DFT results

Formula; System; Theory; Remark; ⁷¹Ga quadrupole coupling constant (C_Q) [MHz]
amorphous InGaZnO4 of low density (5.24 g/cm³); "Ga atom (bonded to 4 O; 2.98 Å from the defect) at interstitial H (charge +1; as a hydroxyl; nearest metals Ga at 2.5 Å, Zn at 2.7 Å, In at 2.9 Å, Ga at 3.0 Å and In at 3.0 Å)"; LAK on r2SCAN geometries; "such values missed their lab check; a learned potential made the glass"; -22.1